Simulation summary

Task: estimate the EAM (force field) result for Au4Cu5Pt (space group P4/mmm).
Answer: mean atomic volume 14 Å³ per atom

Task: estimate the SevenNet-0 (machine-learned potential) result for a (100)-oriented Co2NiW surface (space group I-4m2) (slab thickness = 7.1 Å).
Answer: specific surface energy 2.8 J/m2

Task: estimate the DFT (PBEsol) result for Rb3AuI2 (space group I4/mmm).
Answer: C13 2.71 GPa, C33 27.09 GPa, C44 2.65 GPa, Poisson's ratio (Voigt–Reuss–Hill average) 0.296, longitudinal wave speed c_L in a polycrystal 2.051 km/s and polycrystalline transverse sound velocity 1.105 km/s

Task: estimate the HSE06 hybrid DFT result for a neutral Al-site vacancy (V_Al) (site 2 of 4) in Al3AsP2 (space group P-4m2) (48-atom supercell).
Answer: computed occupied-unoccupied gap 0.000 eV

Task: estimate the DFT (PBEsol) result for ordered Sn0.2Ge0.8Se0.8Te0.2 (space group R3m).
Answer: frequency of the lowest Γ-point optical mode (negative values denote imaginary frequencies) 40.89 cm⁻¹

Q: What does DFT-LDA give for ZnMn2SnO6 (space group R3)?
A: The maximum spin magnetic moment on a single atom is 4.411 μ_B.

Q: What does GAM give for the (001) surface of Ti2NbPt3 (space group Imma) (17.7 Å film)?
A: The computed band gap E_g is 0.0 eV.

Task: estimate the HISS result for BaO3Pd (space group C2/m).
Answer: computed band gap E_g 4.2 eV